DFT results

Within HSE06 at r2SCAN's lattice, the sulfur–silicon complex (S(N)–Si(Al)) in aluminum nitride (charge state +1, Cs symmetry) is found to have an average distance between the defect Si atom and 3 neighboring N atoms of 1.777 Å.